When Ga6In2Se5S3 (space group P3m1, trigonal) (+1.6% uniaxial strain along [11-20]) is calculated with LDA, the electron band mass is 0.10 m_0.
When Ga8Se5S3 (space group P3m1) is calculated with r²SCAN+D3(BJ), the electron band mass is 0.23 m_0.
When GaAlCu2O4 (space group Imm2, orthorhombic) (+1% biaxial strain in the (001) plane, other dimensions held) is calculated with PBEsol, the electron band mass is 0.53 m_0.
When Al3InZn2O8 (space group R-3m, rhombohedral) (at 4 GPa) is calculated with PBE, the electron band mass is 0.29 m_0.
When NdOBr (space group Cmme) is calculated with r²SCAN (remark: doubtful), the electron band mass is 6.44 m_0.
We ran PBEsol on LaScO3 (space group R-3c) and found that its electron band mass is 1.06 m_0.
We ran r²SCAN on ScTaO4 (space group Cmc21) (remark: doubtful) and found that its electron band mass is 2.09 m_0.
We ran LDA+U on CuMnO2 (space group P-1) (at 5 GPa) and found that its electron band mass is 0.98 m_0.
When Al2Tl2SSe3 (space group P3m1, trigonal) (-2.4% uniaxial strain along [1-100]) is calculated with PBE+D3(BJ) (remark: doubtful), the electron band mass is 0.11 m_0.
When Mg3Be3Zn2S8 (space group C2/m) is calculated with GLLB-SC, the electron band mass is 0.75 m_0.
We ran LDA on ZrGeO4 (space group P-4m2) (at 6 GPa) and found that its electron band mass is 0.26 m_0.
We ran vdW-DF-cx on PbLi4O4 (space group Cmcm, orthorhombic) and found that its electron band mass is 0.47 m_0.
We ran r²SCAN on Sc5AlN6 (space group P31m) and found that its electron band mass is 0.50 m_0.
When PbCaF4 (space group R-3m, rhombohedral) is calculated with PBE, the electron band mass is 0.60 m_0.
When W3MoSe4Te4 (space group Pmm2) (+3% biaxial strain in the (010) plane, other dimensions held) is calculated with PBE+D3(BJ), the electron band mass is 0.51 m_0.
We ran PBEsol on Hf2GeO6 (space group Immm, orthorhombic) and found that its electron band mass is 0.49 m_0.
When W2NaK3O6 (space group P-3, trigonal) is calculated with PBE (remark: doubtful), the electron band mass is 4.75 m_0.
When SnPb2I6 (space group P-3m1, trigonal) is calculated with LDA, the electron band mass is 0.31 m_0.
We ran PBE on Ga3InO6 (space group Cm, monoclinic) (-3% biaxial strain in the (010) plane, other dimensions held) and found that its electron band mass is 0.23 m_0.
We ran AM05+U on Cu2InScO4 (space group C2/m) and found that its electron band mass is 0.45 m_0.
When α-quartz GeO2 (space group P3_221, trigonal) (+1.5% uniaxial strain along [1-100], other dimensions held) is calculated with PBEsol, the electron band mass is 0.41 m_0.
When Ca2ZrTiO6 (space group P4/mmm) is calculated with PBE, the electron band mass is 0.62 m_0.
We ran LDA on Ga2PAs (space group Pm, monoclinic) (+1.2% biaxial strain in the (010) plane) and found that its electron band mass is 0.07 m_0.
When ZrTiPb2O6 (space group Fm-3m, cubic) is calculated with r²SCAN (remark: doubtful), the electron band mass is 0.79 m_0.